Computed values

* ZnTe co-doped with 10^17 cm⁻³ P and 10^17.5 cm⁻³ S and grown at 900 °C with an anion share of 0.1: VASP (PBEsol) (remark: in holes, at the solubility limit) log10 of the doping limit per cm³ 20.31